orthorhombic CrB (chromium monoboride) (Cmcm) was studied in GGA-PBEsol, where its DOS within ~0.2 eV of E$_{F}$ equals 0.667 states/eV per atom, its Fermi-surface average of v$_{F}$ equals 3.411 10⁵ m/s, its isotropic shear modulus μ (Hill approximation) equals 234.8 GPa, its isotropic Young's modulus in the Voigt–Reuss–Hill (VRH) scheme equals 566.4 GPa, its Poisson's ratio (Voigt–Reuss–Hill average) equals 0.206 and its longitudinal sound velocity v$_{l}$ (polycrystalline) equals 9.947 km s⁻¹.

trigonal GaB$_{2}$NSb$_{2}$ (P3m1) was studied in TASK, where its DOS within ~0.2 eV of E$_{F}$ equals 0.063 states/eV per atom.

Within optB88-vdW, orthorhombic NbZr$_{3}$C$_{2}$N$_{2}$ (Cmmm) is found to have a DOS within ~0.2 eV of E$_{F}$ of 0.328 states/eV per atom.

Within r²SCAN, tetragonal CuSi$_{2}$ (P4/mmm) is found to have a DOS within ~0.2 eV of E$_{F}$ of 0.296 states/eV per atom and a Fermi-surface average of v$_{F}$ of 12.46 10⁵ m/s.

tetragonal LaTi$_{2}$Ir$_{2}$ (I4/mmm) was studied in r²SCAN, where its DOS within ~0.2 eV of E$_{F}$ equals 0.944 states/eV per atom, its intraband plasma frequency ω$_{p}$ (isotropic average) equals 3.407 eV, its bare in-plane plasma frequency ω$_{p}$,ab equals 3.669 eV, its bare c-axis plasma frequency ω$_{p}$,c equals 2.811 eV, its direction-averaged ρλ equals 14.14 10⁻¹⁶ Ω m² and its basal-plane ρλ equals 12.37 10⁻¹⁶ Ω m².

hexagonal WCu$_{2}$ (P6/mmm) (in the unit cell of TiCu$_{2}$) was studied in BEEF-vdW, where its DOS within ~0.2 eV of E$_{F}$ equals 1.020 states/eV per atom.

rhombohedral SnIn$_{2}$Te$_{4}$ (R$\bar{3}$m) was studied in LDA (VWN), where its DOS within ~0.2 eV of E$_{F}$ equals 0.297 states/eV per atom.

rhombohedral Co (cobalt) (R$\bar{3}$m) was studied in GGA-PBEsol, where its DOS within ~0.2 eV of E$_{F}$ equals 0.938 states/eV per atom, its Fermi-surface average of v$_{F}$ equals 3.322 10⁵ m/s, its spin polarization near the Fermi level equals -65.92 % and its largest local spin magnetic moment μ$_{spin}$ equals 1.616 μB. As measured, Co (P63/mmc) has an ordered moment of 1.72 μB (for Co, 0 K, neutron diffraction).